Within r²SCAN+rVV10, substitutional tantalum at the Zr site in the 180° polarization domain wall lying on (010) in Pca2_1 ZrO2 (defect at (0, 0, 0) of the nonpolar prototype cell, charge state +1, one per 54 Å² of a Pbca-type wall that reverses the tetragonal pattern and keeps polar-layer registry) is found to have a min. Ta bond length (most stable DW site) of 1.92 angstrom, a net Bader charge of Ta at its preferred position at the wall of 3.04 e, a shortest bond distance around Ta in the more stable domain of 1.91 angstrom and a Bader charge of Ta in its preferred domain of 3.04 e.
Within r²SCAN+rVV10, the Ta_Nb defect at the (11-20) 180° domain wall in R3c LiNbO3 (Y-wall, charge state 0, defect site (0, 0, 0) in rhombohedral coordinates of the non-polar reference structure, 82 Å² wall area per defect) is found to have a min. Ta bond length (most stable DW site) of 1.90 angstrom, a net Bader charge of Ta at its preferred position at the wall of 3.04 e, a shortest bond distance around Ta in the more stable domain of 1.89 angstrom and a Bader charge of Ta in its preferred domain of 3.02 e.
Ta_Al at the 180° (11-20) domain wall in wurtzite AlN (armchair IDB, q = +2, 107 Å² of boundary per defect) was studied in r²SCAN+rVV10, where its min. Ta bond length (most stable DW site) equals 1.92 angstrom, its net Bader charge of Ta at its preferred position at the wall equals 2.54 e, its shortest bond distance around Ta in the more stable domain equals 1.93 angstrom and its Bader charge of Ta in its preferred domain equals 2.54 e.
substitutional tantalum at the Hf site in the 180° polarization domain wall lying on (010) in Pca2_1 HfO2 (defect at (0, 0, 0) of the nonpolar prototype cell, charge state +1, one per 53 Å² of a Pbca-type wall that reverses the tetragonal pattern and keeps polar-layer registry) was studied in r²SCAN+rVV10, where its min. Ta bond length (most stable DW site) equals 1.92 angstrom, its net Bader charge of Ta at its preferred position at the wall equals 3.05 e, its shortest bond distance around Ta in the more stable domain equals 1.92 angstrom and its Bader charge of Ta in its preferred domain equals 3.05 e.
Ta in place of Ti at the 180° domain wall on (100) in tetragonal BaTiO3 (with a and b clamped to SrTiO3, charge +1, defect at (0.5, 0.5, 0.5) of the non-polar parent's cell, one defect per 65 Å² of wall) was studied in r²SCAN+rVV10, where its min. Ta bond length (most stable DW site) equals 1.92 angstrom, its net Bader charge of Ta at its preferred position at the wall equals 2.96 e, its shortest bond distance around Ta in the more stable domain equals 1.91 angstrom and its Bader charge of Ta in its preferred domain equals 2.96 e.